Simulation summary

At the r2SCAN+U level, monoclinic TlMnCr2O8 in C2/m, No. 12 shows an electron occupation of the 3d subshell per chromium atom of 3.9, an occupied Cr 3d band center relative to the valence band maximum of -4.39 eV, an electron occupation of the 2p subshell per oxygen atom of 4.7 and an occupied O 2p band center relative to the valence band maximum of -3.02 eV.
According to DFT (r2SCAN), orthorhombic Ba2Pt3In5 in Ibam, No. 72 has an electron occupation of the 5p subshell per barium atom of 6.0, an occupied Ba 5p band centre relative to EF of -13.64 eV, an electron occupation of the 5d subshell per platinum atom of 9.2, an occupied Pt 5d band centre relative to EF of -2.96 eV, an electron occupation of the 5s subshell per indium atom of 1.3 and an occupied In 5s band centre relative to EF of -5.55 eV.
At the DFT (r2SCAN) level, orthorhombic La7Co2Sn3 in Cmmm, No. 65 shows an electron occupation of the 5d subshell per lanthanum atom of 2.2, an occupied La 5d band centre relative to EF of -1.83 eV, an electron occupation of the 4f subshell per lanthanum atom of 0.2, an occupied La 4f band centre relative to EF of -1.34 eV, an electron occupation of the 3d subshell per cobalt atom of 7.9 and an occupied Co 3d band centre relative to EF of -2.24 eV.
According to DFT (r2SCAN), rhombohedral La2AgZn16 in R3m, No. 160 has an electron occupation of the 5d subshell per lanthanum atom of 3.3, an occupied La 5d band centre relative to EF of -2.03 eV, an electron occupation of the 4f subshell per lanthanum atom of 0.2, an occupied La 4f band centre relative to EF of -1.57 eV, an electron occupation of the 4d subshell per silver atom of 9.8 and an occupied Ag 4d band centre relative to EF of -5.27 eV.
According to DFT (r2SCAN), tetragonal BaFeSn3 in I4mm, No. 107 has an electron occupation of the 5p subshell per tin atom of 3.0 and an occupied Sn 5p band centre relative to EF of -2.76 eV.
According to r2SCAN+U, trigonal MgPaPuO6 in P-31c, No. 163 has an electron occupation of the 6d subshell per protactinium atom of 1.5, an occupied Pa 6d band center relative to the valence band maximum of -3.25 eV, an electron occupation of the 5f subshell per protactinium atom of 1.4, an occupied Pa 5f band center relative to the valence band maximum of -2.01 eV, an electron occupation of the 6d subshell per plutonium atom of 1.5 and an occupied Pu 6d band center relative to the valence band maximum of -3.39 eV.
According to DFT (r2SCAN), LiNb2O5 in Cmcm has an electron occupation of the 4d subshell per niobium atom of 2.7, an occupied Nb 4d band centre relative to EF of -6.64 eV, an electron occupation of the 2p subshell per oxygen atom of 4.9 and an occupied O 2p band centre relative to EF of -6.26 eV.
According to DFT (r2SCAN), tetragonal BaPdPtAs2 in I4/mmm, No. 139 has an electron occupation of the 4s subshell per arsenic atom of 1.7, an occupied As 4s band centre relative to EF of -11.23 eV, an electron occupation of the 4p subshell per arsenic atom of 3.8 and an occupied As 4p band centre relative to EF of -3.61 eV.
According to r2SCAN+rVV10, Sr3Pu2HfAs6 in C2/m has an electron occupation of the 4p subshell per arsenic atom of 4.1 and an occupied As 4p band center relative to the valence band maximum of -1.74 eV.
According to DFT (r2SCAN), tetragonal CaSc4Al5 in P4/mmm, No. 123 has an electron occupation of the 3d subshell per scandium atom of 2.0, an occupied Sc 3d band centre relative to EF of -1.86 eV, an electron occupation of the 3p subshell per aluminum atom of 2.5 and an occupied Al 3p band centre relative to EF of -2.48 eV.
At the DFT (r2SCAN) level, orthorhombic LiTlTeS3 in Cmcm, No. 63 shows an electron occupation of the 6s subshell per thallium atom of 1.9, an occupied Tl 6s band centre relative to EF of -4.39 eV, an electron occupation of the 6p subshell per thallium atom of 0.9, an electron occupation of the 5s subshell per tellurium atom of 1.9, an occupied Te 5s band centre relative to EF of -11.39 eV and an electron occupation of the 5p subshell per tellurium atom of 3.0.
At the r2SCAN+U level, RbTl2UCl6 in R3 shows an electron occupation of the 5f subshell per uranium atom of 3.2, an occupied U 5f band center relative to the valence band maximum of -0.07 eV, an electron occupation of the 3p subshell per chlorine atom of 5.5 and an occupied Cl 3p band center relative to the valence band maximum of -4.01 eV.
At the DFT (r2SCAN) level, DyTaO4 in P2/c shows an electron occupation of the 5d subshell per dysprosium atom of 1.1, an occupied Dy 5d band center relative to the valence band maximum of -2.86 eV, an electron occupation of the 5d subshell per tantalum atom of 2.3, an occupied Ta 5d band center relative to the valence band maximum of -3.51 eV, an electron occupation of the 2p subshell per oxygen atom of 4.9 and an occupied O 2p band center relative to the valence band maximum of -2.16 eV.
According to DFT (r2SCAN), TlBa2YF8 in I-4m2 has an electron occupation of the 4d subshell per yttrium atom of 0.9, an occupied Y 4d band center relative to the valence band maximum of -3.61 eV, an electron occupation of the 2p subshell per fluorine atom of 5.7 and an occupied F 2p band center relative to the valence band maximum of -2.83 eV.
According to r2SCAN+rVV10, orthorhombic La2Te2S in Cmc21, No. 36 has an electron occupation of the 5d subshell per lanthanum atom of 1.8, an electron occupation of the 4f subshell per lanthanum atom of 0.2, an occupied La 4f band center relative to the valence band maximum of -1.18 eV, an electron occupation of the 5s subshell per tellurium atom of 1.7, an occupied Te 5s band center relative to the valence band maximum of -9.89 eV and an electron occupation of the 5p subshell per tellurium atom of 4.6.
According to r2SCAN+rVV10, orthorhombic La2AuTe in Cmcm, No. 63 has an electron occupation of the 5d subshell per lanthanum atom of 2.2, an occupied La 5d band centre relative to EF of -2.49 eV, an electron occupation of the 4f subshell per lanthanum atom of 0.2, an occupied La 4f band centre relative to EF of -2.26 eV, an electron occupation of the 5d subshell per gold atom of 9.5 and an occupied Au 5d band centre relative to EF of -4.94 eV.
At the DFT (r2SCAN) level, orthorhombic Ba2Au2In in Cmmm, No. 65 shows an electron occupation of the 5p subshell per indium atom of 2.6 and an occupied In 5p band centre relative to EF of -1.39 eV.
At the r2SCAN+rVV10 level, triclinic C10H24Cl3CuN in P-1, No. 2 shows an electron occupation of the 2p subshell per nitrogen atom of 3.3, an occupied N 2p band center relative to the valence band maximum of -7.14 eV, an electron occupation of the 1s subshell per hydrogen atom of 0.7, an occupied H 1s band center relative to the valence band maximum of -4.75 eV, an electron occupation of the 3d subshell per copper atom of 9.4 and an occupied Cu 3d band center relative to the valence band maximum of -2.24 eV.
According to DFT (r2SCAN), monoclinic Tl8HfMo6O24 in C2/m, No. 12 has an electron occupation of the 6s subshell per thallium atom of 1.8, an occupied Tl 6s band center relative to the valence band maximum of -2.44 eV, an electron occupation of the 6p subshell per thallium atom of 0.5, an occupied Tl 6p band center relative to the valence band maximum of -3.10 eV, an electron occupation of the 5d subshell per hafnium atom of 1.6 and an occupied Hf 5d band center relative to the valence band maximum of -3.84 eV.
According to r2SCAN+rVV10, triclinic TeSO5 in P-1, No. 2 has an electron occupation of the 2p subshell per oxygen atom of 4.8 and an occupied O 2p band center relative to the valence band maximum of -2.94 eV.
According to r2SCAN+rVV10, orthorhombic RuIBr2 in Amm2, No. 38 has an electron occupation of the 4d subshell per ruthenium atom of 6.9, an occupied Ru 4d band centre relative to EF of -2.43 eV, an electron occupation of the 5p subshell per iodine atom of 5.0, an occupied I 5p band centre relative to EF of -2.83 eV, an electron occupation of the 4p subshell per bromine atom of 5.2 and an occupied Br 4p band centre relative to EF of -3.26 eV.
According to DFT (r2SCAN), orthorhombic Cs3NdMo3O12 in Pnma, No. 62 has an electron occupation of the 5p subshell per cesium atom of 6.0, an occupied Cs 5p band center relative to the valence band maximum of -5.95 eV, an electron occupation of the 5d subshell per neodymium atom of 1.1, an occupied Nd 5d band center relative to the valence band maximum of -2.77 eV, an electron occupation of the 4d subshell per molybdenum atom of 3.4 and an occupied Mo 4d band center relative to the valence band maximum of -3.38 eV.
At the r2SCAN+U level, Ra4CeMn3O12 in R-3m shows an electron occupation of the 5d subshell per cerium atom of 1.7, an occupied Ce 5d band center relative to the valence band maximum of -2.70 eV, an electron occupation of the 4f subshell per cerium atom of 0.9, an occupied Ce 4f band center relative to the valence band maximum of -1.36 eV, an electron occupation of the 3d subshell per manganese atom of 4.8 and an occupied Mn 3d band center relative to the valence band maximum of -3.43 eV.
At the DFT (r2SCAN) level, tetragonal MgZr2Al in P4/mmm, No. 123 shows an electron occupation of the 4d subshell per zirconium atom of 3.3, an occupied Zr 4d band centre relative to EF of -1.38 eV, an electron occupation of the 3p subshell per aluminum atom of 2.2 and an occupied Al 3p band centre relative to EF of -2.62 eV.
According to DFT (r2SCAN), monoclinic SrCa6La in C2/m, No. 12 has an electron occupation of the 5d subshell per lanthanum atom of 3.1, an occupied La 5d band centre relative to EF of -0.71 eV and an electron occupation of the 4f subshell per lanthanum atom of 0.033.
According to DFT (r2SCAN), orthorhombic NiZn5 in Amm2, No. 38 has an electron occupation of the 3d subshell per nickel atom of 9.1, an occupied Ni 3d band centre relative to EF of -1.73 eV, an electron occupation of the 3d subshell per zinc atom of 10 and an occupied Zn 3d band centre relative to EF of -7.88 eV.
According to r2SCAN+U, rhombohedral CaNi2TeO6 in R3, No. 146 has an electron occupation of the 3d subshell per nickel atom of 8.2, an occupied Ni 3d band center relative to the valence band maximum of -2.57 eV, an electron occupation of the 5s subshell per tellurium atom of 0.7, an occupied Te 5s band center relative to the valence band maximum of -9.59 eV, an electron occupation of the 5p subshell per tellurium atom of 1.2 and an occupied Te 5p band center relative to the valence band maximum of -5.60 eV.
According to DFT (r2SCAN), rhombohedral Rb2YIO6 in R-3m, No. 166 has an electron occupation of the 4p subshell per rubidium atom of 5.9, an occupied Rb 4p band center relative to the valence band maximum of -9.05 eV, an electron occupation of the 4d subshell per yttrium atom of 1.2, an occupied Y 4d band center relative to the valence band maximum of -3.20 eV, an electron occupation of the 5p subshell per iodine atom of 1.4 and an occupied I 5p band center relative to the valence band maximum of -6.08 eV.
According to DFT (r2SCAN), La3Rh2Si3 in Cmcm has an electron occupation of the 5d subshell per lanthanum atom of 2.2, an occupied La 5d band centre relative to EF of -2.27 eV, an electron occupation of the 4f subshell per lanthanum atom of 0.2, an occupied La 4f band centre relative to EF of -1.69 eV, an electron occupation of the 4d subshell per rhodium atom of 8.3 and an occupied Rh 4d band centre relative to EF of -2.88 eV.
At the r2SCAN+rVV10 level, monoclinic Fr3P2 in C2/c, No. 15 shows an electron occupation of the 3p subshell per phosphorus atom of 4.2 and an occupied P 3p band centre relative to EF of -2.21 eV.
At the DFT (r2SCAN) level, hexagonal YZnGa in P-6m2, No. 187 shows an electron occupation of the 4d subshell per yttrium atom of 2.3, an occupied Y 4d band centre relative to EF of -2.10 eV, an electron occupation of the 3d subshell per zinc atom of 9.9, an occupied Zn 3d band centre relative to EF of -7.47 eV, an electron occupation of the 4s subshell per gallium atom of 1.3 and an occupied Ga 4s band centre relative to EF of -6.71 eV.
According to DFT (r2SCAN), monoclinic Th4Pd10In21 in C2/m, No. 12 has an electron occupation of the 6d subshell per thorium atom of 2.9, an occupied Th 6d band centre relative to EF of -2.69 eV, an electron occupation of the 5f subshell per thorium atom of 0.5, an occupied Th 5f band centre relative to EF of -1.71 eV, an electron occupation of the 4d subshell per palladium atom of 9.3 and an occupied Pd 4d band centre relative to EF of -3.54 eV.